DFT results

Formula & Space group & System & Functional & Remark & Log10 of the vacancies per host atom needed to trap half of the N (100 °C) & Log10 of the vacancies per host atom needed to trap half of the N (400 °C) & Log10 of the vacancies per host atom needed to trap half of the N (800 °C) \\
\hline
CoSi & P2$_1$3, cubic & N bound to the Co vacancy & PBEsol on rescaled r2SCAN geometries & not checked against measurements & -11.8 & -6.7 & -4.4 \\
Au & Fm$\bar{3}$m, cubic & N–vacancy complex & RPBE on rescaled r2SCAN geometries & not checked against measurements & -2.1 & -1.5 & -1.3 \\
NiSi$_2$ & Fm$\bar{3}$m, cubic & N bound to the Si vacancy & r2SCAN meta-GGA & not checked against measurements & -3.4 & -2.0 & -1.4 \\
NbAl3 & I4/mmm & N trapped at a vacancy of Al, the lowest of the inequivalent Al sites & RPBE on rescaled r2SCAN geometries & not checked against measurements & -17.9 & -10.3 & -6.8 \\